When GaAs (F-43m) with Cd replacing 3.12% of the Ga atoms (6.9×10²⁰ cm⁻³) (neutral dopants on a regular lattice, r2SCAN cell of the dopant-free crystal, SOC off) is calculated with LAK on r2SCAN geometries (remark: the same calculation in HSE06 missed its lab check), the increase in the optical gap ΔEg,opt (undoped host, rigid bands, equal hole density) is 0.415 eV, the m_opt (pristine host, rigid-band model, equal hole density) is 0.426 m_0 and the ħω_p (unscreened, undoped host in the RBA, equal hole density) is 1.49 eV.

We ran r2SCAN+rVV10 on rescaled rev-vdW-DF2 geometries on Ti occupying a single Ru vacancy in CsCl-type RuSi, 0.2 Å below the mixed Ru–Si termination of the (110) surface (remark: the same calculation in rev-vdW-DF2 missed its lab check on pure metals) and found that its formation energy of substitutional Ti on the Ru site (referenced to the elemental solids) is -0.07 eV and its segregation energy ΔE_seg referenced to a like site 4.2 Å beneath the surface (negative values favour this site) is -1.31 eV.

We ran rev-vdW-DF2 on the reaction cyclo[C(CHCH)CHCHCHCHCH]* + O* → cyclo[C(CHC)CHCHCHCHCH]* + OH* on Ru(0001) (remark: this method missed its lab check) and found that its activation energy relative to the separately adsorbed reactants is 1.45 eV.

When surface-bound CH₃CH(CH₂)CH₃ on the mixed Al/Rh-terminated (110) plane of RhAl (A = 1.01 nm²) is calculated with RPBE//rev-vdW-DF2 (remark: not checked against measurements; the surface itself rearranges; at best metastable in rev-vdW-DF2; a forced packing, past saturation), the mean reaction energy per adsorbate for forming the adlayer from CH₄(g) and H₂(g), at 7.9 nm⁻² is 7.00 eV.

When an In atom (bonded to 5 O; 3.75 Å from the defect) at an O vacancy (charge +2; the missing O was bonded to 1 In, 1 Ga and 2 Zn; nearest metals Zn at 2.3 Å, Zn at 2.3 Å, Ga at 2.9 Å, Ga at 3.2 Å and In at 3.7 Å) in amorphous In-Ga-Zn oxide (In:Ga:Zn = 4:2:3) is calculated with DFT-r2SCAN (remark: such values missed their lab check, which had only other elements; a learned potential made the glass; includes a lasting rearrangement of the glass; the sign means little, as η is near 1), the ¹¹⁵In quadrupole coupling C_Q (eQV_zz/h) is 144 MHz and the quadrupolar asymmetry parameter ηQ is 0.98.

We ran DFT-r2SCAN on the Σ75 52.2° asymmetric (3 4̄ 0)/(2 1̄1 10) GB in fcc Ir with segregated C (lowest-energy structure located, 5.41 solutes per nm²) (remark: not checked against measurements; the solute changed the boundary's structure) and found that its segregation energy per solute, mean, from its most favourable site in bulk Ir (negative if bound) is -1.81 eV.

When the reaction H(g) → H(surface) on initially bare InP(110), after adsorbing 10.9 H per nm² (1.47 nm² cell) is calculated with rev-vdW-DF2//r2SCAN+rVV10 (remark: r2SCAN+rVV10 missed its lab check on metals; a rebuilt layer, which a real surface needn't reach), the mean reaction energy between zero coverage and this coverage is -2.46 eV.

When an In atom (bonded to 5 O and 1 H; to 5 O without the defect; 2.07 Å from the defect) at interstitial H (charge -1; as H on metal; nearest metals Zn at 1.7 Å, In at 2.1 Å, Ga at 2.2 Å, In at 3.2 Å and In at 3.7 Å) in amorphous In-Ga-Zn-O (In:Ga:Zn = 4:1:1) is calculated with LAK on r2SCAN geometries (remark: such values missed their lab check, which had only other elements; a learned potential made the glass; usually not the lowest form at this charge; includes a lasting rearrangement of the glass), the ¹¹⁵In quadrupole coupling C_Q (eQV_zz/h) is -428 MHz.

When the band of the N-H stretch of NH bonded to two Si (one mode per cell) at the reacting site after the step N-HfCl3* + NH3 → N-HfCl2(NH2)* + HCl (earlier: HfCl4 binds at N-H and loses Cl as HCl) on (0001) surface of β-Si₃N₄ bearing 6.0 NH₂ and 6.0 NH per square nanometer (simulation cell of 1.5 nm²) is calculated with DFT-PBEsol (remark: not checked against measurements; the product may have lower forms; rough, from few k-points), the sum of the two in-plane components of the infrared intensity per cell is 85 km/mol.

We ran DFT (LDA) on tungsten- and nitrogen-doped TiO₂ anatase (1 W in place of titanium and 2 N in place of oxygen in 8 formula units) (Cm symmetry, lowest in energy of the configurations tested, zero-stress cell, axes as in ideal anatase (a ≤ b), single domain at constant strain and 0 K) (remark: the same calculation in r2SCAN+rVV10 missed its lab check) and found that its dielectric constant along b between fields of ±1 MV/cm is 54.2, its induced polarization ΔPb at 1 MV/cm (E ∥ b, polarity with the weaker response) is 4.51 μC cm⁻², its stored energy density at 1 MV/cm along the b axis for the stiffer field polarity is 2.22 J/cm³, its ΔPb from 0 to 1 MV/cm (E ∥ b, softer sense) is 4.92 μC cm⁻² and its energy stored per unit volume in a 1 MV/cm field along the softer of the ±b directions is 2.49 J/cm³.

We ran rev-vdW-DF2 on the surface reaction cyclo[C(CH₂CH₃)(SiI₂)CHCHCHCH](ads) → cyclo[C(CH₂CH₃)(SiI)CHCHCHCH](ads) + I(ads) on IrSi(011) (Si termination, b < a < c setting) and found that its dTS(Si-I), breaking bond is 3.13 Å, its magnitude of the TS imaginary frequency with the slab atoms held fixed is 22 cm⁻¹, its q_Bader(ads) at the TS is -0.70 e and its zero-point energy correction to the forward activation energy is -0.01 eV.

When a single Ru adatom on monolayer 1T-SnS2 (unreacted with the surface) is calculated with rev-vdW-DF2 (remark: the same calculation in r2SCAN+rVV10 missed its lab check), the adatom binding energy Eb, free-atom reference (positive = bound) is 5.66 eV.

We ran DFT-r2SCAN on nickel diffusion via vacancies in Ta₄N₃ (I4/mmm, No. 139) (atomically ordered alloy, impurity substituting for tantalum and paired with a vacant tantalum site) and found that its Bader charge of Ni in the lowest-energy configuration is -0.31 e, its magnetic moment of the nickel atom in the minimum-energy configuration is 0.0 μ_B, its relaxation volume in the lowest-energy state is -4.1 Å^3, its closest Ni-N contact in the lowest-energy structure is 2.41 Å and its closest Ni-Ta contact in the lowest-energy structure is 2.56 Å.

When an unsupported (110) film with a thickness of 0.23 nm, made of Ta (Im3̄m, No. 229) (1 monolayer) is calculated with PBEsol on rescaled r2SCAN geometries, the electronic density of states at the Fermi energy, N(EF) is 1.74 states/(eV atom).

We ran LC-ωPBE-D3(BJ)/SMD//B3LYP-D4 on HF₂⁻-induced rupture of the Si–Si bond in the model SiGe cluster SiH₂(OH)-Si(SiH₃)₂GeH₃ in water (with 3 extra explicit water molecules and 1 M etchant, via an associative route) (remark: this method missed its lab check) and found that its G_rel of the reactant complex (RC) at 25 °C, with the infinitely separated reactants set to zero is 24.1 kJ/mol, its Gibbs free energy at 25 °C of adduct intermediate Int1 referenced to the infinitely separated reactants is 59.7 kJ/mol, its Gibbs energy of the second transition state relative to the separated reactants (Si-F forms, Si-O breaks and H transfer, 25 °C) is 76.0 kJ/mol, its G_rel of intermediate 2 (adduct, 25 °C, reference: reactants at infinite separation) is 22.7 kJ/mol, its Gibbs energy of the third transition state relative to the separated reactants (Si-Si breaks and H transfer, 25 °C) is 77.4 kJ/mol and its relative Gibbs energy of IM3 at 25 °C (bond broken, new group bound to the center, separated reactants = 0) is 45.7 kJ/mol.

When Zn single atom on suspended monolayer h-BN containing a four-atom vacancy cluster (B + 3 nearest neighbours) (adatom at its adsorption site, supercell with 68 sheet atoms) is calculated with r2SCAN+rVV10, the absolute HOMO level on the vacuum scale, atom side is -5.47 eV and the ε_LUMO relative to E_vac on the atom's side is -2.41 eV.